Hf5TiCN5 in Pm
functional: HSE06 hybrid DFT
D(E) averaged from about 0.4 eV below to about 0.4 eV above EF: 0.259 states/eV per atom